Simulation summary

formula & space group & theory & n$_∞$ (orientational average) & refractive index difference n$_e$ − n$_o$ & experiment \\
\hline
rhombohedral MgSiO$_3$ & R32 & DFT-PBEsol & 1.806 & 0.010 & MgSiO3 (enstatite, Pbca): size of the birefringence = 0.009 (single crystal, at 589 nm, natural mineral, gamma minus alpha); MgSiO3 (phase not stated): refractive index = 1.65 (at 589 nm) \\